DFT results

When the complex formed by a Si dopant on an In site and a Mo dopant on an In site (Si_In–Mo_In) in c-diindium trioxide (charge +2, spin 1, on the In site with 6 O at a mean 2.19 Å and the In site with 6 O at a mean 2.19 Å, about C1 symmetry, nucleus: In with 6 O at 2.15 to 2.37 Å, 3.3 Å from the atom with the most spin) is calculated with DD-PBE0 on HSE06 geometries (remark: the isotropic part lacks core polarization), the Fermi contact hyperfine parameter a of ¹¹⁵In is 160 MHz and the axial hyperfine parameter b for indium-115 (with A∥ = a + 2b) is 1.74 MHz.
We ran HSE on the complex formed by a P vacancy defect and a Sn dopant on an In site (Vac_P–Sn_In) in zinc-blende indium monophosphide in F-43m, no. 216 (charge +1, spin 1/2, about Cs symmetry, nucleus: In with 3 P at 2.55 to 2.58 Å, with the most spin, mean of 2 alike) (remark: this charge is never the stable one; the isotropic part lacks core polarization) and found that its Fermi contact hyperfine parameter a of ¹¹⁵In is 852 MHz and its axial hyperfine parameter b for indium-115 (with A∥ = a + 2b) is 49.8 MHz.